First-principles data

| crystal | space group | case | theory | theoretical band gap [eV] |
|---|---|---|---|---|
| Zr3AgZn2 | P4/mmm | +0.8% biaxial strain in the (001) plane | r²SCAN | 0.00 |